Calculated properties

| Compound | System | Functional | Remark | Permeation barrier (highest point on the lowest-barrier path through the glass, relative to the free gas) [eV] | Percolation barrier for diffusion through the glass, measured from the deepest site [eV] |
|---|---|---|---|---|---|
| glassy SiO₂ of low density | one Ar atom, at one cell's bottleneck, in a ring of 10 Si and 10 O atoms, centred 2.87 Å from the nearest atom of the undisturbed glass, closest contact Ar to O 2.97 Å | PBE0-D3(BJ) on r2SCAN+rVV10 geometries | not checked against measurements; the glass is a bond-switching model; the top is approximate, as no saddle converged | -0.04 | 0.19 |